Computed values

Task: estimate the PBEsol+D3(BJ) result for a neutral vacancy on the Al sublattice (site 2 of 4) in Ga4Al4P7As (No. 156) (48-atom cell) (remark: doubtful).
Answer: net magnetic moment of the simulation cell (spin only) 1 Bohr magnetons

Q: What does SCAN give for a neutral vacancy on the W sublattice (site 3 of 3) in W3MoS7Se (No. 156) (48-atom cell) (remark: doubtful)?
A: The net magnetic moment of the simulation cell (spin only) is 0.085 Bohr magnetons.

Task: estimate the r2SCAN result for substitutional Bi on the Sn site (site 1 of 2) in MgCdSn2O6 (No. 146) (1 in 8).
Answer: net magnetic moment of the simulation cell (spin only) 0.926 Bohr magnetons and largest on-site spin moment 0.137 Bohr magnetons

Task: estimate the PBEsol+U result for a neutral Li interstitial in BaTiSi3O9 (No. 188) (28-atom cell).
Answer: net magnetic moment of the simulation cell (spin only) 1 Bohr magnetons and largest on-site spin moment 0.898 Bohr magnetons

Q: What does r2SCAN give for a neutral vacancy on the N sublattice (next to 3 Si and 1 Zn) in zinc silicon nitride (ZnSiN2) (No. 160) (under -1.2% of biaxial strain in the (0001) plane (on the ordered crystal's own axes), 28-atom cell)?
A: The net magnetic moment of the simulation cell (spin only) is 1 Bohr magnetons and the largest on-site spin moment is 0.110 Bohr magnetons.

Q: What does r2SCAN give for substitutional N on the O site (next to 3 Ca and 3 Sr) in Sr2CaO3 (No. 164) (under -2.4% of biaxial strain in the (0001) plane ({111} on the underlying cubic axes), 1 in 12) (remark: doubtful)?
A: The net magnetic moment of the simulation cell (spin only) is 1 Bohr magnetons.

Q: What does PBEsol+D3(BJ) give for substitutional Cl on the Te site (site 3 of 3) in Bi2TeSe (No. 156) (1 in 9) (remark: doubtful)?
A: The net magnetic moment of the simulation cell (spin only) is 0.091 Bohr magnetons and the largest on-site spin moment is 0.009 Bohr magnetons.

Task: estimate the LDA result for a neutral vacancy on the Mo sublattice (site 1 of 4) in Mo4S5Te3 (No. 156) (36-atom cell) (remark: doubtful).
Answer: net magnetic moment of the simulation cell (spin only) 0.361 Bohr magnetons and largest on-site spin moment 0.058 Bohr magnetons

Q: What does HSEsol give for Mn substituting for V in VWN2 (Imm2) (1 in 8)?
A: The net magnetic moment of the simulation cell (spin only) is 7.118 Bohr magnetons and the largest on-site spin moment is 3.785 Bohr magnetons.

Q: What does PBEsol give for substitutional Co on the Pd site in Na2PdC2 (No. 164) (1 in 6)?
A: The net magnetic moment of the simulation cell (spin only) is 1.013 Bohr magnetons and the largest on-site spin moment is 1.299 Bohr magnetons.

Task: estimate the vdW-DF result for substitutional Bi on the S site (site 2 of 2) in tungsten sulfoselenide (WSeS) (No. 187) (1 in 12) (remark: doubtful).
Answer: net magnetic moment of the simulation cell (spin only) 0.911 Bohr magnetons

Task: estimate the HSE06 result for In substituting for W in 3R-WS2 (R3m) (1 in 16) (remark: doubtful).
Answer: net magnetic moment of the simulation cell (spin only) 1 Bohr magnetons

Q: What does r²SCAN+D3(BJ) give for substitutional Bi on the Se site (site 3 of 4) in W4S3Se4Te (No. 156) (1 in 12)?
A: The net magnetic moment of the simulation cell (spin only) is 1 Bohr magnetons and the largest on-site spin moment is 0.176 Bohr magnetons.

Task: estimate the PBE result for substitutional Sn on the Al site (site 1 of 4) in Al4Te2SeS (No. 6) (under +0.5% of biaxial strain in the (100) plane (on the ordered crystal's own axes), 6.25% Sn).
Answer: net magnetic moment of the simulation cell (spin only) 1 Bohr magnetons and largest on-site spin moment 0.149 Bohr magnetons

Q: What does PBE+U give for substitutional Ta on the Mo site in WMoO6 (No. 103) (1 in 4) (remark: doubtful)?
A: The net magnetic moment of the simulation cell (spin only) is 0.002 Bohr magnetons and the largest on-site spin moment is 0.000 Bohr magnetons.

Task: estimate the PBEsol result for a neutral O vacancy in WO3 (Pm-3m) (32-atom cell) (remark: doubtful: the moment doesn't fit the electron count, so bands are partly filled on this k-mesh).
Answer: net magnetic moment of the simulation cell (spin only) 0.656 Bohr magnetons and largest on-site spin moment 0.128 Bohr magnetons

Task: estimate the LDA result for substitutional As on the Se site (site 1 of 3) in In4Se3S (No. 156) (1 in 12) (remark: doubtful).
Answer: net magnetic moment of the simulation cell (spin only) 0.000 Bohr magnetons and largest on-site spin moment 0.000 Bohr magnetons

Task: estimate the PBE+D3 result for substitutional Ga on the Zn site in lithium zinc phosphide (LiZnP) (No. 216) (6.25% Ga) (remark: doubtful: the moment doesn't fit the electron count, so bands are partly filled on this k-mesh).
Answer: net magnetic moment of the simulation cell (spin only) 0.703 Bohr magnetons and largest on-site spin moment 0.151 Bohr magnetons

Task: estimate the PBE+D3(BJ) result for substitutional Cd on the Bi site (site 2 of 2) in Bi2O2BrCl (No. 74) (1 in 8) (remark: doubtful).
Answer: net magnetic moment of the simulation cell (spin only) 0.292 Bohr magnetons and largest on-site spin moment 0.031 Bohr magnetons

Q: What does PBE+U give for substitutional N on the O site (site 1 of 3) in CaFeSi2O6 hedenbergite (8.33% N)?
A: The net magnetic moment of the simulation cell (spin only) is 9 Bohr magnetons and the largest on-site spin moment is 3.951 Bohr magnetons.

Q: What does mBJ give for substitutional N on the O site (site 5 of 5) in Ba4Zr2HfTiO12 (No. 107) (4.17% N)?
A: The net magnetic moment of the simulation cell (spin only) is 1 Bohr magnetons and the largest on-site spin moment is 0.548 Bohr magnetons.

Q: What does LDA give for substitutional Ag on the Cd site in MgCdZn2O4 (No. 6) (1 in 4)?
A: The net magnetic moment of the simulation cell (spin only) is 1 Bohr magnetons and the largest on-site spin moment is 0.279 Bohr magnetons.

Q: What does PBE give for substitutional Sb on the Ge site (site 1 of 2) in germanium diselenide (GeSe2) (No. 43) (1 in 12)?
A: The net magnetic moment of the simulation cell (spin only) is 1 Bohr magnetons and the largest on-site spin moment is 0.270 Bohr magnetons.

Task: estimate the PBEsol result for substitutional Tl on the Mg site in K2MgZnF6 (No. 225) (14.3% Tl).
Answer: net magnetic moment of the simulation cell (spin only) 1 Bohr magnetons and largest on-site spin moment 0.181 Bohr magnetons

Task: estimate the BLYP result for substitutional Ni on the Co site in cobalt triantimonide (CoSb3) (No. 204) (25% Ni) (remark: doubtful).
Answer: net magnetic moment of the simulation cell (spin only) 0.003 Bohr magnetons and largest on-site spin moment 0.001 Bohr magnetons

Task: estimate the r2SCAN result for a neutral Sn vacancy (site 1 of 2) in Sn3N4 (P31c) (28-atom cell).
Answer: net magnetic moment of the simulation cell (spin only) 4 Bohr magnetons and largest on-site spin moment 0.742 Bohr magnetons

Q: What does vdW-DF2 give for substitutional Bi on the Ge site (site 2 of 2) in Ge3SiO8 (No. 5) (16.7% Bi)?
A: The net magnetic moment of the simulation cell (spin only) is 1 Bohr magnetons and the largest on-site spin moment is 0.290 Bohr magnetons.

Q: What does LDA give for a neutral Zr vacancy (site 1 of 2) in HfZr3O8 (P-42m) (24-atom cell)?
A: The net magnetic moment of the simulation cell (spin only) is 4 Bohr magnetons and the largest on-site spin moment is 0.652 Bohr magnetons.

Q: What does r2SCAN give for In3Al6CN8 (No. 1) (far pair)?
A: The net magnetic moment of the simulation cell (spin only) is 2 Bohr magnetons and the largest on-site spin moment is 0.391 Bohr magnetons.

Q: What does PBE give for substitutional Rb on the Cs site in Cs2MnTe2 (No. 15) (1 in 12)?
A: The net magnetic moment of the simulation cell (spin only) is 0.000 Bohr magnetons and the largest on-site spin moment is 4.110 Bohr magnetons.

Q: What does SCAN give for substitutional Ge on the N site in ScInN2 (No. 166) (1 in 14) (remark: doubtful)?
A: The net magnetic moment of the simulation cell (spin only) is 0.997 Bohr magnetons.

Task: estimate the PBEsol result for substitutional Ga on the Ge site (site 2 of 7) in Ge7Si (No. 156) (14.3% Ga) (remark: doubtful).
Answer: net magnetic moment of the simulation cell (spin only) 0.180 Bohr magnetons and largest on-site spin moment 0.027 Bohr magnetons